Calculated properties

compound & symmetry & system & theory & calculated band gap [eV] \\
\hline
TiSnS$_{4}$ & P$\bar{3}$m1, trigonal & +1.6% equibiaxial strain in (0001) & PBEsol0 & 1.63 \\
Nb$_{4}$N$_{5}$ & I4/m, tetragonal & - & r²SCAN & 0.00 \\